Zr on Ga's site in zinc-blende GaAs (F-43m) (charge 0, spin 1/2, about D2 symmetry, nucleus: As with 4 Ga at 2.44 to 2.45 Å, 6.22 Å from the atom with the most spin, mean of 4 alike) was studied in DD-PBE0 on HSE06 geometries (remark: the isotropic part lacks core polarization), where its isotropic ⁷⁵As hyperfine coupling a equals 10.6 MHz and its axial ⁷⁵As hyperfine coupling b (A∥ = a + 2b) equals 1.01 MHz.
Within HSE06, an As–C defect pair (As(C)–C(i)) in cubic diamond (C) (charge 0, spin 1/2, about Cs symmetry, nucleus: As with 5 C at 1.79 to 2.01 Å, part of the defect, 2.41 Å from the atom with the most spin) (remark: its atoms moved far from the named sites; the isotropic part lacks core polarization; in a test radical the isotropic part was over 25% off the all-electron value) is found to have an isotropic ⁷⁵As hyperfine coupling a of 3.81 MHz and an axial ⁷⁵As hyperfine coupling b (A∥ = a + 2b) of 0.77 MHz.